{"formula": "SrNiGe₂", "sg": "No. 63", "xc": "r2SCAN", "ħω_p [eV]": 4.5, "root-mean-square Fermi velocity [×10⁶ m/s]": 0.54, "Allen–Dynes logarithmically averaged phonon energy [meV]": 14, "Allen–Dynes root-mean-square phonon frequency ω2 [meV]": 17, "λ⟨ω²⟩ [meV²]": 130, "energy below which phonons contribute 50% of the EPC constant λ [meV]": 14}
{"formula": "YRuSi", "sg": "Pnma", "xc": "r2SCAN", "ħω_p [eV]": 3.0, "root-mean-square Fermi velocity [×10⁶ m/s]": 0.27, "N_↑(EF) + N_↓(EF) [per eV per atom]": 0.80, "electron-phonon coupling strength": 0.56, "transport electron-phonon coupling constant": 0.56, "median phonon energy weighted by α_tr²F(ω)/ω [meV]": 18}
{"formula": "ThPd2Si2", "sg": "I4/mmm", "xc": "r2SCAN", "ħω_p,a [eV]": 4.4, "plasma energy along the c axis [eV]": 5.9}
{"formula": "LaNiP", "sg": "No. 194", "xc": "r2SCAN", "ħω_p [eV]": 2.4, "root-mean-square Fermi velocity [×10⁶ m/s]": 0.29, "N_↑(EF) + N_↓(EF) [per eV per atom]": 0.50, "electron-phonon coupling strength": 0.33, "transport electron-phonon coupling constant": 0.33, "median phonon energy weighted by α_tr²F(ω)/ω [meV]": 16}
{"formula": "LaNi₂GeAs", "sg": "No. 129", "xc": "r2SCAN", "ħω_p [eV]": 4.4, "root-mean-square Fermi velocity [×10⁶ m/s]": 0.51, "Allen–Dynes logarithmically averaged phonon energy [meV]": 12, "Allen–Dynes root-mean-square phonon frequency ω2 [meV]": 16, "λ⟨ω²⟩ [meV²]": 110, "energy below which phonons contribute 50% of the EPC constant λ [meV]": 12}
{"formula": "CuGeAsTe", "sg": "R3m", "xc": "PBEsol + SOC", "ħω_p [eV]": 2.7, "root-mean-square Fermi velocity [×10⁶ m/s]": 0.49, "Allen–Dynes logarithmically averaged phonon energy [meV]": 10, "Allen–Dynes root-mean-square phonon frequency ω2 [meV]": 16, "λ⟨ω²⟩ [meV²]": 78, "energy below which phonons contribute 50% of the EPC constant λ [meV]": 9.1}
{"formula": "inverse perovskite Lu₃InN", "xc": "r2SCAN", "ħω_p [eV]": 3.4, "root-mean-square Fermi velocity [×10⁶ m/s]": 0.49, "N_↑(EF) + N_↓(EF) [per eV per atom]": 0.37, "electron-phonon coupling strength": 0.22, "transport electron-phonon coupling constant": 0.24, "median phonon energy weighted by α_tr²F(ω)/ω [meV]": 15}
{"formula": "SrIr₂In₂", "sg": "No. 139", "xc": "PBEsol + SOC", "ħω_p [eV]": 3.9, "root-mean-square Fermi velocity [×10⁶ m/s]": 0.55, "N_↑(EF) + N_↓(EF) [per eV per atom]": 0.42, "electron-phonon coupling strength": 0.30, "transport electron-phonon coupling constant": 0.29, "median phonon energy weighted by α_tr²F(ω)/ω [meV]": 8.2}